Zn substituted at the Mo position in non-crystalline Mo2C, mean across local environments, one per site by PBEsol on r2SCAN geometries (remark: not checked against measurements; a learned potential made the glass; sites were chosen for an easy hop of the host's atom) → solute–vacancy binding energy for an adjacent Mo vacancy (positive = attraction) 0.27 eV
Si substituted at the Mo position in non-crystalline Mo2C, mean across local environments, one per site by RPBE on r2SCAN geometries (remark: not checked against measurements; a learned potential made the glass; some hops differ from the host atom's; sites were chosen for an easy hop of the host's atom) → solute–vacancy binding energy for an adjacent Mo vacancy (positive = attraction) 0.15 eV